Simulation summary

r²SCAN run on amorphous oxide with a metal composition of In:Ga:Zn = 4:2:3, O atom (bonded to 2 In and 2 Zn; 3.02 Å from the defect) at an O vacancy (charge 0; the missing O was bonded to 4 In; nearest metals In at 2.2 Å, In at 2.2 Å, In at 2.4 Å, In at 2.4 Å and In at 3.1 Å) (remark: not checked against measurements; a learned potential made the glass; with the core hole its sign may differ) finished: O 1s binding energy shift in the initial-state approximation, relative to the O mean in the pristine film = -0.21 eV, initial-state ΔBE(O 1s) vs. the same atom without the defect = 0.25 eV
RPBE//r2SCAN+rVV10 run on 4H-SiC(0001) with bilayer-height steps and H termination away from the reaction site, reaction Cl* + H* → HCl(g) (recombinative desorption) at an atom of a step's edge and the lower terrace's nearest (C-Cl and Si-H), lateral cell area of 2.62 nm² (remark: not checked against measurements) finished: reaction energy including product desorption = 1.84 eV, reaction energy to the adsorbed products, before desorption = 1.90 eV, desorption energy of the gaseous product = -0.06 eV
ωB97M-V//ωB97X-D3(BJ) run on vapor-phase elimination of atomic Cl from CuCl(NH₃) to give Cu(NH₃) (remark: not checked against measurements) finished: D_0 = 5.00 eV
DFT-LDA run on P42/nmc tetragonal HfO₂, Be on 3.12% of cation sites, compensating O vacancies on 1.56% of O sites, on a (111) polar-phase template at +2% epitaxial strain, in its own energetically favored orientation, one Hf₃₁BeO₆₃ quasirandom configuration (remark: the same calculation in r2SCAN+rVV10 missed its lab check; the tetragonal cell is distorted, and is tetragonal only on average) finished: tr(ε^S)/3 (static, relative) = 27.7, static relative permittivity perpendicular to the film plane, strain held fixed, 4-fold axis inclined about 55° to the normal = 23.9, lowest principal static dielectric constant at constant strain = 20.8, ε2^S (static, ε1^S ≤ ε2^S ≤ ε3^S, principal values) = 28.0, largest principal static εr at constant strain = 34.2
r²SCAN run on interstitial H in amorphous In-Ga-O with an In/Ga atomic ratio of 1/2, 180-atom cell, configuration 7, Fermi energy at the conduction band edge, ½H₂ reference (remark: a learned potential made the glass; the activation energy is too high, to judge by measurements) finished: E_form,min + E_mig (long-range), charge +1 = 0.36 eV
B2GP-PLYP-D3(BJ)//ωB97X-D3(BJ) run on BI + Br⁻ channel of DEA to gaseous BBrI (remark: not checked against measurements) finished: 0 K thermochemical limit for the reaction = -0.20 eV
LAK on r2SCAN geometries run on amorphous InGaZnO4 of low density (5.24 g/cm³), Zn atom (neighbours O at 1.88, 1.88 and 2.07 Å; H at 1.64 Å; nearest metal Zn at 2.78 Å; 1.64 Å from the defect) at an O vacancy holding two H (charge +1; as two H on metals; the missing O was bonded to 2 Ga and 2 Zn; nearest metals Ga at 1.8 Å, Zn at 2.1 Å, Ga at 2.7 Å, Zn at 3.0 Å and Zn at 3.6 Å) (remark: a learned potential made the glass; the structure isn't a minimum in HSE06; the isotropic part lacks core polarization; this form is never the stable one in HSE06) finished: zinc-67 isotropic hyperfine constant = -54.7 MHz, ⁶⁷Zn HFC tensor principal value of least magnitude = -25.3 MHz, ⁶⁷Zn hyperfine tensor eigenvalue of second-largest magnitude = -58.8 MHz, largest-magnitude ⁶⁷Zn A-tensor principal component = -79.9 MHz
RPBE on rescaled rev-vdW-DF2 geometries run on Cl in place of one Ti atom in the top plane of the Si/Ti-terminated C54-TiSi2(131) surface, indexed with a < b < c, Cl off-site after relaxation (remark: the same calculation in rev-vdW-DF2 missed its lab check on pure metals; metastable, as the impurity lies lower away from the site; reference state: a host atom moved far off its site; reference state: metastable, as a structure with a displaced host atom lies lower) finished: E_segr from a like site at 4.6 Å depth to this site (negative if exothermic) = -4.63 eV
HSE run on monoclinic hafnia, Nᵢ center, charge 0, spin 1/2, about C1 symmetry, nucleus: O with 3 Hf at 2.04 to 2.16 Å, 2.5 Å from the atom with the most spin finished: Np↑ − Np↓ in the atom's PAW sphere = 0.044 electrons
rev-vdW-DF2 run on SiHF(ads) → SiH(ads) + F(ads) on the W(110) surface finished: length of the breaking F-Si bond in the transition state = 2.11 Å, TS imaginary mode frequency with a frozen slab (absolute value) = 181 cm-1, total net Bader charge of the adsorbed species in the TS geometry = -0.62 e, E_ZPE(TS) − E_ZPE(IS) = -0.01 eV
RPBE run on single Ru adatom on Co(0001) with 0.25 ML Sb substituted into the top layer (remark: the same calculation in r2SCAN+rVV10 missed its lab check on metal adatoms; the adatom is metastable, as it's lower once it enters or rearranges the surface; the added element's arrangement is assumed) finished: E_ads (vs. isolated atom, negative = bound) = -3.878 eV
r²SCAN run on GaN in P63mc, Sc on Ga's site at the inversion domain boundary of the type IDB* on (10-10), charge 0 (remark: not checked against measurements) finished: E_seg at the site nearest the fault plane, negative for binding = -0.116 eV
RPBE//rev-vdW-DF2 run on CH₂OH(ads) → CHOH(ads) + H(ads) on the Mo(110) surface finished: reaction barrier measured from the adsorbed reactant = 0.66 eV
r2SCAN+rVV10//rev-vdW-DF2 run on solid C6H18SSi2 (SMILES C[Si](C)(C)S[Si](C)(C)C), molecular crystal, space group C2/c, 2 formula units per primitive cell (remark: the same calculation in rev-vdW-DF2 missed its lab check on differences between like compounds) finished: static sublimation energy without vibrational contributions = 74.2 kJ/mol, enthalpy of sublimation at 298 K = 69.7 kJ/mol
PBE0-D3(BJ) on r2SCAN+rVV10 geometries run on amorphous SrTiO3, reaction Ti-O + H2O → Ti-OH + H-O of one molecule with one Ti-O bond, at one 1.87 Å bond picked as typical, with the attacked Ti bonded to 4 O, and the leaving O to 2 Ti and 2 Sr at angles of 89°, 91° and 136° to the bond (remark: not checked against measurements; a learned potential made the glass; other bonds change too; the search is unsure in glasses with a metal) finished: energy of the unreacted molecule adjacent to the bond vs. the isolated molecule and guest-free glass = 0.09 eV
CCSD(T)//ωB97X-D3(BJ) run on gas-phase dissociative ionization e⁻ + BMe2(NH2) → BMe2 + NH2⁺ + 2 e⁻ (remark: not checked against measurements) finished: 0 K thermochemical limit for the reaction = 16.93 eV
r2SCAN+rVV10 run on atomic N adsorbed on dried amorphous SiO2, with strained, exposed Si and 1.4 free OH per nm², θ = 0.69 nm⁻² (remark: this method missed its lab check; one small patch, and a learned potential made the glass; the surface is metastable, as it has a lower form; a bond of the surface opens) finished: adsorption energy (negative if bound) = -1.75 eV, energy of adsorption from half an isolated N₂ molecule = 3.05 eV
r2SCAN + T-matrix and Boltzmann transport run on zinc-blende boron phosphide, Zr_B center, charge state +1, off-center Zr, free-carrier scattering neglected, defect concentration 1×10²⁰ cm⁻³ (remark: this method missed its lab check on dopants that give free carriers) finished: phonon thermal conductivity at 200 K = 184 W m-1 K-1, phonon thermal conductivity at 400 K = 96.1 W m-1 K-1, phonon thermal conductivity at 600 K = 71.7 W m-1 K-1
ωB97M-V//ωB97X-D3(BJ) run on H-atom loss on electron ionization of gaseous IrH(PF₃)₃ (products: Ir(PF₃)₃⁺ + H + 2 e⁻) (remark: not checked against measurements) finished: 0 K thermochemical limit for the reaction = 10.95 eV
r2SCAN + harmonic transition-state theory run on a Si dangling bond (backed by three O) near the interface of SiO2 on Si(001), 3.1 Å into the amorphous SiO2 from interface 1, total charge +1, reaction: Si-H + H on an anion → bare Si + H2 (remark: one path at one site in one model; the H2 is bound to the site; only H's modes are counted; no tunnelling; the same calculation in HSE06 missed its lab check) finished: hydrogen/deuterium rate ratio of the forward reaction at 125 °C = 3.8, hydrogen/deuterium rate ratio of the forward reaction at 400 °C = 2.3, reverse-rate isotope ratio, H over D, at T = 125 °C = 1.8, reverse-rate isotope ratio, H over D, at T = 400 °C = 1.7
r2SCAN+rVV10 run on hydroxylated α-Al2O3(0001), with 15.3 bridging OH per nm², Cl atom (bonded to Si; accepting 2 H bonds from O; one of 2 alike) of intact adsorbed Si2Cl6, coverage 0.73 per nm² (remark: partly dissociated, with a bond stretched by over 18%; a bond of the surface opens) finished: r(Cl-Si) = 2.45 Å, length of the shortest hydrogen bond accepted from O (H to acceptor) = 1.98 Å, vertical position with respect to the top non-H surface atom prior to adsorption = 2.6 Å
TASK on r2SCAN geometries run on boron arsenide in F4̄3m, (111) coherent twin boundary, rotational twin, εzz = +3% (z normal to the twin plane), with the work term at that fixed stress included, one twin every 34 Å (remark: not checked against measurements; a shift away from the gap comes only from the repetition) finished: calculated decrease in band gap = -0.046 eV, valence-band offset relative to the perfect crystal (positive when the edge is higher) = 0.021 eV, conduction band minimum relative to that of the pristine bulk = 0.067 eV
ωB97M-V//ωB97X-D3(BJ) run on gas-phase dissociation Ti(OEt)2⁺ → Ti(OEt) + OEt⁺ (rearranged) (remark: not checked against measurements; a ground state's spin is unsure) finished: 0 K dissociation energy = 4.90 eV
r2SCAN+rVV10 run on Al dopant on the Hf site at the 180° (010) domain wall in orthorhombic Pca2_1 HfO₂, Pbca-type wall (tetragonal X2⁻ mode changes sign, polar layers in register), net charge -1, defect at fractional position (0, 0, 0) of the nonpolar parent, wall area 53 Å² per defect (remark: not checked against measurements; uncorrected for its images' field, which can attract the wall) finished: binding energy of the defect to the domain wall, positive for attraction = 0.011 eV, absolute energy difference between the two domains = 0.000 eV
rev-vdW-DF2 run on CH3CH2CH2C adsorbed on Al/Rh-terminated RhAl(110) (remark: this method missed its lab check) finished: formation energy w.r.t. CH₄(g) + H₂(g) = 3.30 eV
r2SCAN+rVV10 run on O3 adsorbed on bare MgO(100), coverage 0.71 per nm², intact (remark: the gap nearly closes, so it's sensitive to the cell and method) finished: adsorption energy (negative if bound) = -0.92 eV
r²SCAN run on monoclinic (P21/c) HfO2 with Y on 6.25% of the cation sites and compensating vacancies on 1.56% of the O sites, clamped to the polar phase's (001) plane at -3% biaxial strain, in its own lowest orientation, one quasi-random Hf30Y2O63 cell (remark: not checked against measurements) finished: tr(ε^S)/3 (static, relative) = 16.5, static κ normal to the film at fixed strain, long axis out-of-plane, 2-fold axis in-plane = 14.6, mean optical dielectric constant = 4.54, lowest principal static dielectric constant at constant strain = 14.2, ε2^S (static, ε1^S ≤ ε2^S ≤ ε3^S, principal values) = 17.2, largest principal static εr at constant strain = 18.2
ωB97X-D3(BJ) run on gaseous RuCpMe, name: (cyclopentadienyl)(methyl)ruthenium finished: zero-point energy correction = 3.257 eV
harmonic transition-state theory on rev-vdW-DF2 run on reaction cyclo[C(CH(CH3)2)CHCH2C(CH3)CHCH]* → cymene* + H* on Ru(0001), cymene: p-cymene (remark: this method missed its lab check on barriers) finished: log10 of the forward rate coefficient in s⁻¹ at 200 °C = 10.2, log10 of the forward rate coefficient in s⁻¹ at 300 °C = 10.8, log10 of the forward rate coefficient in s⁻¹ at 400 °C = 11.2, base-10 logarithm of the per-site reverse rate constant in s⁻¹ at 300 °C and unit coverages = 3.3
rev-vdW-DF2 run on RhZn in Pm-3m finished: closest Rh–Rh separation = 3.003 Å, d_min(Rh-Zn) = 2.601 Å, closest Zn–Zn separation = 3.003 Å
RPBE//PBE0-D3(BJ) run on the gas-phase reaction Co2(CO)8 → 2 Co(CO)4 (remark: not checked against measurements) finished: heat of dissociation at 298 K = 70.5 kJ/mol
HSE06 on r2SCAN geometries run on amorphous In-Ga-O with In:Ga = 3:1, O atom (bonded to 4 In; 3.34 Å from the defect) at an O vacancy (charge +2; the missing O was bonded to 2 In and 1 Ga; nearest metals In at 2.5 Å, In at 2.6 Å, Ga at 2.9 Å, Ga at 3.1 Å and In at 3.5 Å) (remark: such values missed their lab check; a learned potential made the glass) finished: ¹⁷O NMR quadrupolar coupling parameter C_Q = -2.18 MHz